{"compound": "HfZrO4", "space_group": "P21", "system": "interstitial Pd, an ordered alloy", "method": "hybrid DFT (HSE06)", "remark": "the guest may have taken a host atom's site", "nearest-neighbour Pd–O distance, charge state -2 [Å]": 2.38}